Computed values

formula; symmetry; case; theory; result
Sr₁₆CrSi₇O₃₂; P1, #1; -; r²SCAN0; volume 13.9 Å³ per atom
LaScGe; I4/mmm, #139; -; r2SCAN meta-GGA; energy of the cheapest swap of two unlike atoms 1.65 eV
Na₂CN₂; C2/m, #12; -; r²SCAN+rVV10, without spin-orbit coupling, averaged at 300 K, over all directions; mean hole mass 3.47 mₑ
Na₂ZnS₂; Ibam, #72; -; r²SCAN+rVV10; volume 20.4 Å³ per atom
U₂Pt₂Cd; P4/mbm, #127; point defect v_U⁰; r2SCAN meta-GGA; change of the net moment by a vacancy 2.99 μB
Ti5VC4; C2/m; -; r2SCAN meta-GGA; formation energy -0.77 eV per atom
YRh₃₆Sn₂₃; R3, #146; -; r2SCAN meta-GGA; volume 17.9 Å³ per atom
PdGa₁₅Ge₄Sb₈Te₄(311) surface; Cm, #8; -; r²SCAN+rVV10; surface energy 0.70 J/m²
K₂Mg(CO₃)₂(0001) surface; R3̄m, #166; -; band alignment in G0W0 (on r²SCAN's bands); "ionisation energy by G0W0 5.95 eV; electron affinity by G0W0 at the most stable face -2.33 eV"
SrPt₃Al₂; P6/mmm, #191; -; DFT (PBEsol); formation energy -1.01 eV per atom
Mg₃Pt₂In; Fd3̄m, #227; -; r2SCAN meta-GGA; "density 8.46 g/cm³; energy above competing phases 37 meV/atom; cohesive energy 3.84 eV/atom; states at Fermi level 0.40 per eV per atom"
Ti₂CN(011̄8) surface; R3̄m, #166; -; r2SCAN meta-GGA; adsorption energy of O by r2SCAN -0.252 eV
Lu₂MgS₄; Fd3̄m, #227; -; HSE06 hybrid DFT; "calculated least direct gap 2.86 eV; calculated band gap with spin-orbit coupling 2.80 eV"
LuPt₂Cu₃; P6/mmm, #191; -; r²SCAN+rVV10; "shear modulus 66 GPa; Young's modulus 175 GPa"
Ti₃Co₅B₂(110) surface; P4/mbm, #127; -; r2SCAN meta-GGA; work function 3.75 eV
CaMo₂O₄; I4̄m2, #119; -; r2SCAN meta-GGA; volume 11.7 Å³ per atom
Na₂Ti₂As₂O; I4/mmm, #139; -; r2SCAN meta-GGA; bulk modulus 67 GPa
ThCr2Si2-type BaCo₂As₂; -; -; r²SCAN+rVV10; net magnetic moment 0.00 μB per atom
Co₄Ni₃; P6₃/m, #176; double counting: fixed, kelvin: 600; r²SCAN+DMFT at 600 K with a fixed double counting, paramagnetic; paramagnet's gap by DMFT 0.0 eV
Na₂CuO₂; Immm, #71; point defect v_O⁰; r2SCAN meta-GGA; change of the net moment by a vacancy 2 μB
Nd₃Cu₄Sn₄(011) surface; Immm, #71; -; RPBE; "adsorption energy of O by RPBE -0.593 eV; adsorption energy of OOH by RPBE 2.49 eV; adsorption energy of O less that of OOH by RPBE -3.08 eV"
Rb₃GeTe₃(010) surface; C2/c, #15; -; r²SCAN+rVV10; ionization potential 3.41 eV
BaPdSb₂; P4/nmm, #129; -; r²SCAN+rVV10; formation energy -0.80 eV per atom
CaIrO₄; P2₁, #4; -; r2SCAN meta-GGA; "shear modulus 59 GPa; Young's modulus 152 GPa"